Cu₃Hf₃Ni₂ [P-62m, no. 189] by r2SCAN → states at the Fermi level per eV per atom of its element (Hf 5d) 0.86, states at the Fermi level per eV per atom of its element (Ni 3d) 0.24, states at the Fermi level per eV per atom of its element (Cu 3d) 0.10
Ce2CoGe [P21/m] by r2SCAN → states at the Fermi level per eV per atom of its element (Ce 5d) 0.60, states at the Fermi level per eV per atom of its element (Ce 4f) 1.19, states at the Fermi level per eV per atom of its element (Co 3d) 0.20, states at the Fermi level per eV per atom of its element (Ge 4s) 0.015, states at the Fermi level per eV per atom of its element (Ge 4p) 0.18
MnNi₂Te₆ [C2/m, no. 12] by r²SCAN+rVV10 → states at the Fermi level per eV per atom of its element (Ni 3d) 0.38, states at the Fermi level per eV per atom of its element (Mn 3d) 0.41, states at the Fermi level per eV per atom of its element (Te 5s) 0.013, states at the Fermi level per eV per atom of its element (Te 5p) 0.52
Ca₃Sr₈ [C2/m, no. 12] by r2SCAN → states at the Fermi level per eV per atom of its element (Sr 4d) 0.72, states at the Fermi level per eV per atom of its element (Ca 3d) 0.44
AgO₈Pd₆Y [Pm-3, no. 200] by r2SCAN → states at the Fermi level per eV per atom of its element (Ag 4d) 0.005, states at the Fermi level per eV per atom of its element (Y 4d) 0.003, states at the Fermi level per eV per atom of its element (Pd 4d) 0.31, states at the Fermi level per eV per atom of its element (O 2p) 0.058
Co₃FeSi₄Y₂ [P-4m2, no. 115] by r2SCAN → states at the Fermi level per eV per atom of its element (Y 4d) 0.44, states at the Fermi level per eV per atom of its element (Fe 3d) 0.77, states at the Fermi level per eV per atom of its element (Co 3d) 0.55, states at the Fermi level per eV per atom of its element (Si 3p) 0.15
MgSi [Cmcm] by r2SCAN → states at the Fermi level per eV per atom of its element (Si 3p) 0.26
GaLa₆Si₂ [Immm, no. 71] by r2SCAN → states at the Fermi level per eV per atom of its element (La 5d) 0.93, states at the Fermi level per eV per atom of its element (La 4f) 0.081, states at the Fermi level per eV per atom of its element (Ga 4s) 0.032, states at the Fermi level per eV per atom of its element (Ga 4p) 0.23, states at the Fermi level per eV per atom of its element (Si 3p) 0.14
Sb₈Se₉ [R-3m, no. 166] by r²SCAN+rVV10 → states at the Fermi level per eV per atom of its element (Sb 5s) 0.004, states at the Fermi level per eV per atom of its element (Sb 5p) 0.035, states at the Fermi level per eV per atom of its element (Se 4p) 0.009
B₂In₃Rh₆Sn₂ [P-62m, no. 189] by r2SCAN → states at the Fermi level per eV per atom of its element (Rh 4d) 0.30, states at the Fermi level per eV per atom of its element (In 5s) 0.044, states at the Fermi level per eV per atom of its element (In 5p) 0.17, states at the Fermi level per eV per atom of its element (Sn 5s) 0.041, states at the Fermi level per eV per atom of its element (Sn 5p) 0.27, states at the Fermi level per eV per atom of its element (B 2p) 0.15
Ag₂BiSbSe₄ [I-4m2, no. 119] by r2SCAN → states at the Fermi level per eV per atom of its element (Ag 4d) 0.039, states at the Fermi level per eV per atom of its element (Bi 6s) 0.008, states at the Fermi level per eV per atom of its element (Bi 6p) 0.11, states at the Fermi level per eV per atom of its element (Sb 5s) 0.022, states at the Fermi level per eV per atom of its element (Sb 5p) 0.086, states at the Fermi level per eV per atom of its element (Se 4p) 0.072
CaNi6Ga4 [P-6m2] by r2SCAN → states at the Fermi level per eV per atom of its element (Ca 3d) 0.30, states at the Fermi level per eV per atom of its element (Ni 3d) 0.51, states at the Fermi level per eV per atom of its element (Ga 4s) 0.049, states at the Fermi level per eV per atom of its element (Ga 4p) 0.30
Mg₃Pd₁₃ [Amm2, no. 38] by r2SCAN → states at the Fermi level per eV per atom of its element (Pd 4d) 0.95
BaPtTe [P-6m2, no. 187] by r²SCAN+rVV10 → states at the Fermi level per eV per atom of its element (Ba 5d) 0.046, states at the Fermi level per eV per atom of its element (Pt 5d) 0.041, states at the Fermi level per eV per atom of its element (Te 5s) 0.006, states at the Fermi level per eV per atom of its element (Te 5p) 0.052
LiCrAl6 [P4/mmm] by r2SCAN → states at the Fermi level per eV per atom of its element (Cr 3d) 0.40, states at the Fermi level per eV per atom of its element (Al 3p) 0.15
ordered Ba₃AsI₁.₅Cl₀.₅ [C2/m, no. 12] by r²SCAN+rVV10 → states at the Fermi level per eV per atom of its element (Ba 5d) 0.70, states at the Fermi level per eV per atom of its element (As 4s) 0.001, states at the Fermi level per eV per atom of its element (As 4p) 0.050, states at the Fermi level per eV per atom of its element (I 5p) 0.031, states at the Fermi level per eV per atom of its element (Cl 3p) 0.018